First-principles data

Within HSEsol, ordered Sc3Sn0.5Ge0.5Se2 (C2/m) (same cell size and shape as Sc6SnGeS4) is found to have a calculated band gap of 0.0 eV.
Within DFT-r2SCAN, ordered HgS0.4Te0.6 (I-4m2) (+3.38% shear, axes [001] and [110]) is found to have a calculated band gap of 0.0 eV.
Within DFT-r2SCAN, MoTaCr2C4 (Pmm2) (uniaxial ε_[010] = +1.5%, ε⊥ = 0) is found to have a calculated band gap of 0.0 eV.
ordered Ga0.2Al0.8P0.4Sb0.5As0.1 (C2) was studied in M06, where its calculated band gap equals 1.9 eV.
Within DFT (LDA), Ag2MgSiS2Se2 (C2) is found to have a calculated band gap of 1.2 eV.
ZnRh7 (Fm-3m) was studied in BLYP, where its calculated band gap equals 0.0 eV.
Within HSE12, Mg5SSe4 (Immm) is found to have a calculated band gap of 3.0 eV.
Within HISS, SnCoMnZr (F-43m) is found to have a calculated band gap of 1.3 eV.
ZnHg2Se3 (P-3m1) was studied in HISS, where its calculated band gap equals 0.0 eV.
MnCo2Al (P42/mmc) was studied in mBEEF, where its calculated band gap equals 0.0 eV.
Within HSE12s, YZrPt2 (P4/mmm) is found to have a calculated band gap of 0.0 eV.
Within DFT-PBEsol, BiPd12Mn2Sb (I4/mmm) (nonmagnetic calculation) is found to have a calculated band gap of 0.0 eV.